The reaction Si* + F* + iPrOH(g) → Si(OiPr)* + HF(g) at a top Si atom (originally bonded to 3 O and 1 F) on α-cristobalite SiO2(101), θ(F) = 4.9 nm⁻² (A = 1.63 nm² per surface cell) was studied in HSE06-D3(BJ)//r²SCAN+rVV10 (remark: not checked against measurements), where its reaction energy ΔE for taking up the ligand equals 0.11 eV.

The reaction HfBr3* + F* + SiBr4(g) → HfBr4* + SiFBr3(g) at a top Hf atom (originally bonded to 5 F and 1 O) on amorphous HfO2 film surface carrying 6.7 fluorine atoms per nm² (A = 1.19 nm² per surface cell) was studied in RPBE//r²SCAN+rVV10 (remark: not checked against measurements; a state may be metastable; one patch of a glass that a learned potential made; the surface is metastable, as it has a lower form), where its reaction energy ΔE for taking up the ligand equals -0.21 eV.

The reaction Sn(CH3)* + F* + CH4(g) → Sn(CH3)2* + HF(g) at a top Sn atom (originally bonded to 5 O and 1 F) on fluorinated (110)-oriented rutile SnO2 with a surface fluorine concentration of 9.3 atoms nm⁻² (A = 1.29 nm² per surface cell) was studied in rev-vdW-DF2//r²SCAN+rVV10 (remark: not checked against measurements; a state may be metastable; sensitive to the slab's thickness), where its reaction energy ΔE for taking up the ligand equals 2.83 eV.

Within r²SCAN+rVV10, the reaction Zr(hfac)* + F* + Hhfac(g) → Zr(hfac)2* + HF(g) at a top Zr atom (originally bonded to already come out onto the surface, 6.4 Å from its site, and has 6 F) on fluorinated monoclinic ZrO2(-111), with 18.0 F per nm² (in a rebuilt form of the surface, 1.33 nm² cell) (remark: not checked against measurements; crowded by its periodic images; the surface has many rebuilt forms, and lower ones may exist; the surface is metastable, as it has a lower form) is found to have a reaction energy ΔE for taking up the ligand of -0.59 eV.

Within RPBE//r²SCAN+rVV10, the reaction Zn* + F* + NH3(g) → Zn(NH2)* + HF(g) at a top Zn atom (originally bonded to 4 F and 1 O) on fluorinated wz-ZnO(10-10), 11.9 F nm⁻² (A = 1.34 nm² per surface cell) (remark: not checked against measurements; the surface is metastable, as it has a lower form) is found to have a reaction energy ΔE for taking up the ligand of 0.02 eV.

Within r²SCAN+rVV10, the reaction Y(CH3)2* + F* + Al(CH3)3(g) → Y(CH3)3* + AlF(CH3)2(g) at a top Y atom (originally bonded to 3 O and 3 F) on fluorinated (111) surface of cubic bixbyite Y2O3, 3.1 F atoms/nm² (A = 1.94 nm² per surface cell) (remark: not checked against measurements; a state may be metastable) is found to have a reaction energy ΔE for taking up the ligand of 0.97 eV.

The reaction Ca* + Hhfac(g) → Ca(hfac)* + H* (on O) at a top Ca atom (originally bonded to 5 O) on clean (100) surface of CaO (A = 1.37 nm² per surface cell) was studied in ωB97M-V//r²SCAN+rVV10 (remark: not checked against measurements), where its reaction energy ΔE for taking up the ligand equals -3.14 eV.

The reaction Zr* + F* + Sn(acac)2(g) → Zr(acac)* + SnF(acac)(g) at a top Zr atom (originally bonded to already come out onto the surface, 6.4 Å from its site, and has 6 F) on F-covered monoclinic ZrO2(-111), 18.0 F atoms/nm² (on a reconstructed surface, cell area 1.33 nm²) was studied in rev-vdW-DF2//r²SCAN+rVV10 (remark: not checked against measurements; includes a rearrangement of the surface; the surface has many rebuilt forms, and lower ones may exist; the surface is metastable, as it has a lower form), where its reaction energy ΔE for taking up the ligand equals -1.00 eV.